DFT results

hexagonal FrYPo2 (space group P6_3/mmc, no. 194), neutral H interstitial (H_i), supercell size: 32 atoms by mBEEF (remark: doubtful: the moment doesn't fit the electron count, so bands are partly filled on this k-mesh) -> total spin magnetic moment of the cell 0.781 μB, highest spin moment of any atom 0.099 μB
monoclinic Sr3As2 (space group C2/m, no. 12), Sn at the As position (Sn_As), substitution level 1/14 by r²SCAN -> total spin magnetic moment of the cell 1 μB, highest spin moment of any atom 0.347 μB
monoclinic InAl7N8 (space group Cm, no. 8), neutral Al-site vacancy (V_Al) (site 4 of 5), supercell size: 32 atoms by r²SCAN -> total spin magnetic moment of the cell 3 μB, highest spin moment of any atom 0.613 μB
rhombohedral CsAcTe2 (space group R-3m, no. 166), Sb at the Te position (Sb_Te), doped with 12.5% antimony by GGA-PBEsol -> total spin magnetic moment of the cell 0.992 μB, highest spin moment of any atom 0.455 μB
orthorhombic Mg3CdZn2O6 (space group C222, no. 21), neutral Mg-site vacancy (V_Mg) (site 1 of 2), supercell size: 48 atoms by GGA-PBEsol -> total spin magnetic moment of the cell 2 μB, highest spin moment of any atom 0.306 μB
monoclinic KN2O2SF5 (space group P2_1/m, no. 11), H at the O position (H_O) (2-fold site), substitution level 1/8 by LDA -> total spin magnetic moment of the cell 1 μB, highest spin moment of any atom 0.555 μB
Ba2ScFeO6 (space group Fm-3m), neutral Sc vacancy, 40-atom cell by GGA-PBEsol (remark: not the ground state; doubtful: the cell isn't fully relaxed) -> total spin magnetic moment of the cell 11.71 μB, highest spin moment of any atom 2.139 μB
rhombohedral AcGaF6 (space group R-3m, no. 166), neutral O interstitial (O_i), supercell size: 24 atoms by SCAN -> total spin magnetic moment of the cell 2 μB, highest spin moment of any atom 1.412 μB
CaGe2O5 (space group Pbam), Cu substituting for Ge (5-fold site), 1 in 8 by PBEsol+U -> total spin magnetic moment of the cell 1 μB, highest spin moment of any atom 0.633 μB
rhombohedral KGdS2 (space group R-3m, no. 166), N at the S position (N_S), doped with 12.5% nitrogen by r²SCAN (remark: doubtful) -> total spin magnetic moment of the cell 27 μB, highest spin moment of any atom 7.001 μB
trigonal K2SO3 (space group P-3m1, no. 164), Cl at the O position (Cl_O), substitution level 1/18 by LDA -> total spin magnetic moment of the cell 1 μB, highest spin moment of any atom 0.591 μB
open-framework Si (Si24) (space group Cmcm, no. 63), substitutional Co dopant (Co_Si) (site 1 of 3), substitution level 1/60 by PBEsol+SOC -> total spin magnetic moment of the cell 1.017 μB, highest spin moment of any atom 0.540 μB, maximum magnitude of the site-projected orbital moment 0.021 μB
monoclinic K4H2ClBr (space group P2/m, no. 10), neutral F interstitial (F_i), supercell size: 32 atoms by r2SCAN+D3(BJ)-ATM -> total spin magnetic moment of the cell 1 μB
RbMgCl3 (space group Pm-3m), neutral Cl vacancy, 40-atom cell by r2SCAN+rVV10 -> total spin magnetic moment of the cell 1 μB, highest spin moment of any atom 0.061 μB
rhombohedral Ga3As2Sb (space group R3, no. 146), neutral Ga-site vacancy (V_Ga) (site 4 of 4), supercell size: 24 atoms by mBEEF (remark: doubtful: the moment doesn't fit the electron count, so bands are partly filled on this k-mesh) -> total spin magnetic moment of the cell 1.518 μB, highest spin moment of any atom 0.178 μB
K2BaCuN6O12 (space group Fmmm), neutral N vacancy (site 2 of 3), 44-atom cell by r²SCAN -> total spin magnetic moment of the cell 3 μB, highest spin moment of any atom 0.552 μB